{"formula": "Ga3AlAsSb3", "sg": "P3m1, no. 156", "xc": "HSE12s", "θD from the mean sound velocity [K]": 292.4}